First-principles data

PBE run on Ba3ZrTi2O9 (space group P4mm) (remark: doubtful: it includes the strain energy of another functional's geometry) finished: energy of formation = -3.1 eV/atom
HSE06 run on Ba2LaIrO6 (space group R-3), -2.4% biaxial strain in the (0001) plane finished: net moment = 0.2 μB/atom
PBE run on HfZrTaO6 (space group P3m1, No. 156) finished: density = 9.288 g/cm³, mean distance to the nearest neighbour = 2.177 Å, lattice constant a = 3.577 Å, lattice constant c = 8.820 Å, mean distance from the Ta site to its 8 nearest neighbours = 2.172 Å
vdW-DF-cx run on Mn2PCl (space group P4mm, No. 99) finished: net moment = 0.0 μB/atom
PBEsol run on In2BSbAs2 (space group Imm2) (remark: without LO-TO splitting) finished: top optical phonon = 590 cm-1
PBEsol run on VTaO4 (space group P-4m2, No. 115) finished: density = 8.351 g/cm³, mean distance to the nearest neighbour = 1.986 Å, lattice constant a = 3.429 Å, lattice constant c = 5.005 Å, mean distance from the V site to its 4 nearest neighbours = 2.001 Å
rigid-ion Morse (force field) run on GeSiO4 (space group P2_1/c, No. 14), -2.4% equibiaxial strain in (010) finished: volume = 9 Å³/atom
r2SCAN run on GeCS4 (space group I-4, No. 82) finished: hole mass (harmonic mean over directions) = 0.525 m_e
PBEsol run on dipraseodymium trioxide (Pr2O3) (space group P-3m1, No. 164), uniaxially strained by +3% along [1-100] finished: density of states within about 0.2 eV of the Fermi level = 2.184 states/eV per atom, spin polarisation near the Fermi level = 100 %, largest spin moment on one atom = 1.861 μB, energy relative to the unstrained cell = 4.108 meV/atom, uniaxial stress, positive in tension = 3.226 GPa
PBEsol run on VTaGe4 (space group Pmc21), +2% uniaxial strain along [001], other dimensions held finished: density of states within about 0.4 eV of the Fermi level = 0.576 states/eV per atom, energy relative to the unstrained cell = 4.676 meV/atom, uniaxial stress, positive in tension = 4.869 GPa
PBEsol run on Ge3Sn (space group Fm-3m, No. 225), same cell size and shape as Ni3Sn finished: density of states within about 0.2 eV of the Fermi level = 0.414 states/eV per atom, mean Fermi velocity = 14.93 10⁵ m/s
AM05 run on bismuth antimonide (BiSb) (space group F-43m, No. 216) finished: volume = 45 Å³/atom
PBE+D3(BJ) run on Hf3V2S2Se8 (space group P3m1), +1.6% uniaxial strain along [1-100] finished: mean transverse strain = -0.352 %
rev-vdW-DF2 run on CuGeSb2Te5 (space group P3m1, No. 156), uniaxially strained by -1% along [1-100] finished: density of states within about 0.2 eV of the Fermi level = 0.459 states/eV per atom, energy relative to the unstrained cell = 0.264 meV/atom, uniaxial stress, positive in tension = -0.366 GPa
PBEsol run on TiNbRuAl (space group F-43m), at 7.5 GPa finished: volume = 15 Å³/atom
PBEsol run on Ag2Cu2Al (space group I4mm, No. 107), -2.4% equibiaxial strain in (001) finished: density of states within about 0.2 eV of the Fermi level = 0.271 states/eV per atom, energy relative to the unstrained cell = 2.085 meV/atom, mean in-plane stress, positive in tension = -0.982 GPa
PBE run on lead metastannate (PbSnO3) (space group Amm2, No. 38), +2.25% equibiaxial strain in (010) finished: lowest optical phonon at the zone centre (negative if imaginary) = -69.64 cm⁻¹
PBE run on WMo (space group Cmme, No. 67), -1% equibiaxial strain in (010) finished: lowest optical phonon at the zone centre (negative if imaginary) = 107.2 cm⁻¹
PBEsol run on KAlSnO4 (space group P31c) finished: mean electron mass = 0.46 m_e
AM05 run on ScGaN2 (space group P3m1, No. 156) finished: volume = 13 Å³/atom
PBEsol run on RbInS2 (space group I-42d, No. 122) finished: calculated band gap = 1.9 eV
PBEsol run on TiTaMo2 (space group Imm2) finished: lattice constant a = 3.157 Å, lattice constant b = 4.439 Å, lattice constant c = 9.091 Å, density = 10.97 g/cm³, mean distance to the nearest neighbour = 2.691 Å, shortest distance from Mo to its first shell of neighbours = 2.654 Å
PBE run on KCrAs2O7 (space group C2, No. 5) finished: largest spin moment on one atom = 2.968 μB
r2SCAN run on YPb3 (space group Pm-3m, No. 221) finished: lowest optical phonon at the zone centre (negative if imaginary) = 64.03 cm⁻¹
PBE+D3(BJ) run on PbZnTe2 (space group P-6m2, No. 187) finished: mean electron mass = 0.10 m_e
PBE run on Pb3ZrHf2O9 (space group P4/mmm, No. 123) finished: calculated smallest direct gap = 2.435 eV
WC run on orthorhombic calcium titanium trioxide (space group Pnma, No. 62) finished: calculated smallest direct gap = 2.410 eV; vs experimental value: smallest direct gap 3.5 eV (orthorhombic perovskite, Gamma-Gamma, approximate)
PBE+D3(BJ) run on lithium nitrate (LiNO3) (space group R3m, No. 160) finished: volume = 11 Å³/atom
PET-MAD-S 1.6 (machine-learned potential) run on CdZnS2 (space group P-4m2, No. 115) finished: shear modulus (Hill average) = 22.69 GPa, Young's modulus (Hill average) = 61.15 GPa, elastic constant C11 = 103.2 GPa, elastic constant C12 = 36.27 GPa, elastic constant C13 = 58.93 GPa, elastic constant C33 = 88.20 GPa
PBE run on Cd4Sn2SiGeO12 (space group R-3) finished: density = 7.141 g/cm³, mean distance to the nearest neighbour = 1.971 Å, lattice constant a = 5.431 Å, lattice constant c = 26.76 Å, mean distance from the Cd site to its 3 nearest neighbours = 2.208 Å
PBEsol run on Fe2MnPt3Ni2 (space group Pmmm, No. 47) finished: density of states within about 0.2 eV of the Fermi level = 0.833 states/eV per atom, spin polarisation near the Fermi level = -38.23 %, largest spin moment on one atom = 3.259 μB
EAM (force field) run on Co2CuAl2 (space group R-3m, No. 166) finished: lowest optical phonon at the zone centre (negative if imaginary) = 71.35 cm⁻¹